Simulation summary

r²SCAN run on GeSi2O6 (C2), (001) surface plane finished: surface energy per unit area = 0.59 J/m^2